Simulation summary

When SnIn₂Rb₂O₆ (C2/m) is calculated with HSE, the computed band gap is 3.79 eV.
When Ga₅CuIr₆ (Cmmm) is calculated with r²SCAN, the electrons per atom (filled shells, Ga 4p) is 2.2 and the band centre from the Fermi level (filled shells, Ga 4p) is -5.21 eV.
When BaGdCuSe3 (Cmcm) is calculated with r2SCAN+rVV10, the elastic constant (C44) is 12.0 GPa, the elastic constant (C55) is 30.9 GPa and the elastic constant (C66) is 42.8 GPa.
When AuSiAs (R3m) is calculated with r2SCAN shifted to the HSE06 gap, the refractive index at 589 nm (across c) is 3.95 and the refractive index at 589 nm (along c) is 4.08.
When AlGaHf (Cmmm) is calculated with r²SCAN, the electrons per atom (filled shells, Hf 5d) is 3.3, the band centre from the Fermi level (filled shells, Hf 5d) is -2.43 eV, the electrons per atom (filled shells, Ga 4s) is 1.0, the band centre from the Fermi level (filled shells, Ga 4s) is -6.99 eV, the electrons per atom (filled shells, Ga 4p) is 2.2 and the band centre from the Fermi level (filled shells, Ga 4p) is -3.53 eV.
We ran r2SCAN+rVV10 on KTb(C₂O₄)(SO₄)·H₂O (P2₁/c) and found that its field gradient Vzz (K) is -1.72 ×10²¹ V/m², its field gradient's asymmetry (K) is 0.30, its quadrupole coupling size (K) is 2.51 MHz, its highest NQR line (K) is 1.27 MHz, its field gradient Vzz (S) is -1.46 ×10²¹ V/m² and its field gradient's asymmetry (S) is 0.71.
We ran r2SCAN+rVV10 on SnBa₂As₂ (P4/mbm) and found that its interband ε2 (3 eV) is 11 and its interband ε2 (5 eV) is 5.6.
When ZrY₃P₄ (Cmmm) is calculated with r²SCAN, the nearest neighbours (Zr–P) is 2.71 Å and the nearest neighbours (Y–P) is 2.78 Å.
Measurements on AgBr (Fm-3m) find a C11 of 56.1 GPa (NaCl type, single crystal, 300 K), a C12 of 33 GPa (rock-salt, single crystal, 300 K) and a C44 of 7.2 GPa (rock-salt, single crystal, 300 K). When bromargyrite (silver monobromide) is calculated with r²SCAN, the elastic constant (C11) is 66.4 GPa, the elastic constant (C12) is 35.0 GPa and the elastic constant (C44) is 7.5 GPa.
We ran r²SCAN on zircon-type CrEuO₄ and found that its site moments (Eu) is 6.34 μB, its site moments (Cr) is 0.44 μB and its site moments (O) is -0.03 μB.
When AlPtPdY (P6̄m2) is calculated with r²SCAN, the states at the Fermi level is 0.51 per eV per atom.
We ran r2SCAN+rVV10 on C₈H₂₀AgBiI₅N (P1̄) and found that its energy above hull is 53 meV/atom, its cohesive energy is 3.75 eV/atom, its density is 3.57 g/cm³ and its formation energy with spin-orbit coupling is -0.235 eV/atom.
We ran r²SCAN on TcHg₂F₆ (P1̄) and found that its electron density of states mass is 0.96 m_e, its effective density of conduction states at 300 K is 2.4e+19 per cm³, its distance to the next conduction band of its spin is 0.36 eV, its hole mass is 4.4 m_e, its hole density of states mass is 4.0 m_e and its effective density of valence states at 300 K is 2e+20 per cm³.
When CuP₃O₉ (P2₁2₁2₁) is calculated with r²SCAN, the mean Bader charge (Cu) is 1.67 e, the mean Bader charge (P) is 3.88 e and the mean Bader charge (O) is -1.48 e.
When NpBiAgS₄ (Imma) is calculated with r2SCAN+rVV10, the nearest neighbours (Ag–S) is 2.57 Å, the nearest neighbours (Np–S) is 2.67 Å and the nearest neighbours (Bi–S) is 2.81 Å.
When RuTiF₆ (R3̄) is calculated with r2SCAN+U, the mean Bader basin volume (Ti) is 6.8 Å³, the mean Bader basin volume (Ru) is 13.9 Å³ and the mean Bader basin volume (F) is 13.9 Å³.
We ran r2SCAN+U on FeMnMg₁₄O₁₆ (P4/mmm) and found that its magnetic moment is 0.00 μB per atom.
When the 155Gd Mössbauer effect in CrAlGd₃S₇ (P1) is calculated with r²SCAN, the mean isomer shift against a source in SmPd3 is 0.59 mm/s.
We ran r2SCAN+U+rVV10 on PdMnTlCl₆ (P1) and found that its band centre from the valence band top (filled shells, Pd 4d) is -1.70 eV, its electrons per atom (filled shells, Cl 3p) is 5.4 and its band centre from the valence band top (filled shells, Cl 3p) is -2.68 eV.
We ran r²SCAN on Ga₃Au₂Zr₂ (Cmcm) and found that its mean interband ε2 from 800 to 2500 nm is 38.
We ran r²SCAN on SnPt₇Si₂ (I4/mmm) (remark: metallic, and in good metals electrons carry most of the heat) and found that its bulk over shear modulus is 3.30, its longitudinal sound speed is 4.40 km/s, its transverse sound speed is 2.04 km/s, its mean sound speed is 2.30 km/s, its Debye temperature is 273 K and its minimum lattice thermal conductivity is 0.75 W/(m K).
When Ni₂BaP₄ (Immm) is calculated with r²SCAN, the states at the Fermi level per eV per atom of its element (Ba 5d) is 0.13, the states at the Fermi level per eV per atom of its element (Ni 3d) is 0.37 and the states at the Fermi level per eV per atom of its element (P 3p) is 0.20.
We ran r2SCAN+rVV10 on HfP₂O₆Cl₂ (P3̄m1) and found that its electron mass (in the ab plane) is 0.77 m_e.
When ordered RbI₀.₈Br₀.₂ (I4/mmm) is calculated with r2SCAN+rVV10, the volume is 47.1 Å³ per atom.